Calculated properties

Crystal & Symmetry & System & Theory & Remark & Result & expt. \\
\hline
Al2Cu2S2TeSe & Cm & - & DFT-HSE06 & - & mass density 4.767 g/cm³; average nearest-neighbor distance ⟨d$_{NN}$⟩ 2.384 angstrom; cell parameter a 14.19 angstrom; unit-cell parameter b 3.699 angstrom; unit-cell edge length c 6.448 angstrom; cell angle beta (conventional cell) 111.6 deg & - \\
NbW & Fd-3m & - & DFT-r2SCAN & - & mass density 13.70 g/cm³; average nearest-neighbor distance ⟨d$_{NN}$⟩ 2.793 angstrom; cell parameter a 6.450 angstrom; mean Nb-site bond distance (CN = 8) 2.793 angstrom & - \\
BaCaS$_2$O$_8$ & R$\bar{3}$ & - & DFT-r2SCAN & - & mass density 3.675 g/cm³; average nearest-neighbor distance ⟨d$_{NN}$⟩ 1.676 angstrom; cell parameter a 5.053 angstrom; unit-cell edge length c 22.65 angstrom; mean Ca-site bond distance (CN = 6) 2.361 angstrom & - \\
CsLaSeTe & R3m & - & DFT-r2SCAN & - & mass density 4.963 g/cm³; average nearest-neighbor distance ⟨d$_{NN}$⟩ 3.273 angstrom; cell parameter a 4.618 angstrom; unit-cell edge length c 26.00 angstrom; mean La-site bond distance (CN = 6) 3.155 angstrom & - \\
Rh$_2$NiSb & I4/mmm & - & DFT-r2SCAN & - & mass density 11.12 g/cm³; average nearest-neighbor distance ⟨d$_{NN}$⟩ 2.685 angstrom; cell parameter a 4.033 angstrom; unit-cell edge length c 7.090 angstrom; mean Ni-site bond distance (CN = 12) 2.740 angstrom & - \\
MnRu$_4$Ga$_3$ & R$\bar{3}$m & - & DFT-r2SCAN & not the ground state & mass density 10.35 g/cm³; average nearest-neighbor distance ⟨d$_{NN}$⟩ 2.566 angstrom; cell parameter a 4.233 angstrom; unit-cell edge length c 20.73 angstrom; average first-shell bond length around the Ru site 2.703 angstrom & - \\
Lu2S2O6ClF & Pm & - & DFT-r2SCAN & - & mass density 4.431 g/cm³; average nearest-neighbor distance ⟨d$_{NN}$⟩ 1.752 angstrom; cell parameter a 5.033 angstrom; unit-cell parameter b 6.761 angstrom; unit-cell edge length c 6.247 angstrom; cell angle beta (conventional cell) 95.55 deg & - \\
PbCdSSe & P63mc & - & DFT-HSE06 & - & mass density 5.529 g/cm³; average nearest-neighbor distance ⟨d$_{NN}$⟩ 2.663 angstrom; cell parameter a 4.377 angstrom; unit-cell edge length c 15.59 angstrom; mean Pb-site bond distance (CN = 4) 2.886 angstrom & - \\
zinc-blende SiGe & F-43m & +0.75% uniaxial strain along [110] & DFT-HSE06 & - & mass density 3.893 g/cm³; average nearest-neighbor distance ⟨d$_{NN}$⟩ 2.404 angstrom; minimum first-shell distance around Ge 2.404 angstrom; maximum distance from Ge to its first-shell neighbors 2.411 angstrom; mean lateral strain ε$_{lat}$ -0.143 % & - \\
BaFCl & P4/nmm & - & DFT-PBEsol & - & mass density 4.711 g/cm³; average nearest-neighbor distance ⟨d$_{NN}$⟩ 2.806 angstrom; cell parameter a 4.344 angstrom; unit-cell edge length c 7.165 angstrom; mean Ba-site bond distance (CN = 4) 2.623 angstrom & density = 4.51 g/cm³ (tetragonal, 291 K), a = 4.394 Å (PbFCl type) \\
ZrNiCuAl & F-43m & -0.75% biaxial strain in the (001) plane & DFT-r2SCAN & - & mass density 6.941 g/cm³; average nearest-neighbor distance ⟨d$_{NN}$⟩ 2.654 angstrom; minimum first-shell distance around Cu 2.654 angstrom; maximum distance from Cu to its first-shell neighbors 2.654 angstrom; out-of-plane strain ε$_⊥$ for the (001) orientation 0.960 % & - \\
CdSc$_2$O & R3m & - & DFT-PBEsol & - & mass density 5.590 g/cm³; average nearest-neighbor distance ⟨d$_{NN}$⟩ 2.414 angstrom; cell parameter a 3.196 angstrom; unit-cell edge length c 22.00 angstrom; mean Cd-site bond distance (CN = 12) 3.139 angstrom & - \\
Ni$_2$SnSb & R$\bar{3}$m & - & DFT-PBEsol & - & mass density 8.601 g/cm³; average nearest-neighbor distance ⟨d$_{NN}$⟩ 2.588 angstrom; cell parameter a 3.859 angstrom; unit-cell edge length c 16.07 angstrom; mean Ni-site bond distance (CN = 6) 2.600 angstrom & - \\
LaPdGa$_5$ & P4/mmm & - & DFT-PBEsol & - & mass density 7.292 g/cm³; average nearest-neighbor distance ⟨d$_{NN}$⟩ 2.722 angstrom; cell parameter a 4.401 angstrom; unit-cell edge length c 6.983 angstrom; mean Pd-site bond distance (CN = 8) 2.584 angstrom & - \\
WMoN & P4/nmm & - & DFT-r2SCAN & - & mass density 13.62 g/cm³; average nearest-neighbor distance ⟨d$_{NN}$⟩ 2.147 angstrom; cell parameter a 3.031 angstrom; unit-cell edge length c 7.798 angstrom; mean W-site bond distance (CN = 5) 2.184 angstrom & - \\
B$_2$AsP & Cm & - & DFT-r2SCAN & - & mass density 4.189 g/cm³; average nearest-neighbor distance ⟨d$_{NN}$⟩ 1.987 angstrom; cell parameter a 12.26 angstrom; unit-cell parameter b 3.277 angstrom; unit-cell edge length c 5.678 angstrom; cell angle beta (conventional cell) 117.5 deg & - \\
TiPtCu2 & Cmcm & - & DFT-r2SCAN & - & mass density 11.34 g/cm³; average nearest-neighbor distance ⟨d$_{NN}$⟩ 2.582 angstrom; cell parameter a 5.390 angstrom; unit-cell parameter b 9.187 angstrom; unit-cell edge length c 4.377 angstrom; mean Cu-site bond distance (CN = 12) 2.676 angstrom & - \\
InGa$_4$N$_5$ & I$\bar{4}$ & - & DFT-r2SCAN & - & mass density 6.354 g/cm³; average nearest-neighbor distance ⟨d$_{NN}$⟩ 1.968 angstrom; cell parameter a 7.256 angstrom; unit-cell edge length c 4.603 angstrom; mean N-site bond distance (CN = 4) 1.992 angstrom & - \\
BePb$_3$STe$_3$ & R3m & - & DFT-HSE06 & - & mass density 6.341 g/cm³; average nearest-neighbor distance ⟨d$_{NN}$⟩ 2.546 angstrom; cell parameter a 8.605 angstrom; unit-cell edge length c 12.81 angstrom; mean Pb-site bond distance (CN = 4) 3.068 angstrom & - \\
RbLaAu$_2$Br$_6$ & R3 & - & DFT-r2SCAN & - & mass density 5.520 g/cm³; average nearest-neighbor distance ⟨d$_{NN}$⟩ 2.917 angstrom; cell parameter a 7.473 angstrom; unit-cell edge length c 20.48 angstrom; mean Au-site bond distance (CN = 6) 2.889 angstrom & - \\
La$_3$CoSb & Pm$\bar{3}$m & - & DFT-r2SCAN & - & mass density 6.764 g/cm³; average nearest-neighbor distance ⟨d$_{NN}$⟩ 2.855 angstrom; cell parameter a 5.274 angstrom; mean Co-site bond distance (CN = 6) 2.637 angstrom & - \\
TiRh2NiB & P4/mmm & - & DFT-r2SCAN & - & mass density 8.551 g/cm³; average nearest-neighbor distance ⟨d$_{NN}$⟩ 2.132 angstrom; cell parameter a 4.053 angstrom; unit-cell edge length c 3.821 angstrom; mean Ti-site bond distance (CN = 12) 2.812 angstrom & - \\
Pb$_2$Si$_3$C$_4$Ge & I$\bar{4}$m2 & - & DFT-r2SCAN & - & mass density 6.781 g/cm³; average nearest-neighbor distance ⟨d$_{NN}$⟩ 2.063 angstrom; cell parameter a 3.465 angstrom; unit-cell edge length c 25.26 angstrom; mean Pb-site bond distance (CN = 4) 2.270 angstrom & - \\
HfRu$_2$Ge & Fm$\bar{3}$m & - & DFT-r2SCAN & - & mass density 12.57 g/cm³; average nearest-neighbor distance ⟨d$_{NN}$⟩ 2.689 angstrom; cell parameter a 6.211 angstrom; mean Hf-site bond distance (CN = 8) 2.689 angstrom & - \\